Computed values

r²SCAN predicts that U2RuC2 (I4/mmm) has a ΔE_f of -0.33 eV per atom.
r²SCAN gives monoclinic Sr2Ag(PO4)2 (C2/m, monoclinic) a ΔE_f of -2.58 eV per atom.